DFT results

## Pb3HfZrNbO9 (P3m1)
MACE-MPA-0 (machine-learned potential) results
volume per atom: 14.8 Å^3/atom

## cubic CrGa2O4 (Fd-3m, No. 227)
revPBE results
remark: not the ground state; doubtful: it includes the strain energy of another functional's geometry
E_f: -1.52 eV/atom

## InGaSSe (R3m), -0.8% biaxial strain in the (0001) plane
HSE06@PBE results
theoretical E_g^dir: 1.558 eV

## cubic InF3 (Pm-3m, No. 221)
DFT (LDA) results
CBM effective mass: 0.40 mₑ

## tetragonal MnFePt6 (P4/mmm, No. 123)
SevenNet-l3i5 (machine-learned potential) results
remark: without LO-TO splitting
highest Γ-point phonon frequency: 197 cm-1

## LiAlSi (P4/nmm)
DFT-PBEsol results
elastic stiffness constant C33: 82.08 GPa
elastic stiffness constant C44: 21.10 GPa
Poisson's ratio (Hill): 0.292
polycrystalline P-wave velocity: 6.217 km s⁻¹
polycrystalline transverse sound velocity: 3.372 km s⁻¹
Debye temperature from elastic constants: 431.9 K

## hexagonal YCo3AlSi (P6_3/mmc, No. 194)
MACE-MPA-0 (machine-learned potential) results
bulk elastic modulus: 143 GPa

## rhombohedral YAlSe3 (R-3c, No. 167)
AM05 results
remark: doubtful: it includes the strain energy of another functional's geometry
E_f: -1.23 eV/atom

## rhombohedral ScInO3 (R32, No. 155)
RPBE results
remark: doubtful
directional harmonic mean hole mass ⟨1/m_h*⟩⁻¹: 1.549 mₑ

## rhombohedral LaBi2FeO6 (R3, No. 146)
DFT (LDA) results
theoretical energy band gap: 0.99 eV

## TiCo2NiSi2 (Pmc21), +1.5% uniaxial strain along [100]
DFT-PBE results
density of states within about 0.4 eV of the Fermi energy: 0.693 states/eV per atom

## CsCl-type RbCl, +0.5% biaxial strain parallel to (110)
PET-OMat-S (machine-learned potential) results
elastic strain energy: 0.143 meV per atom
⟨σ_∥⟩ (tension positive): 0.140 GPa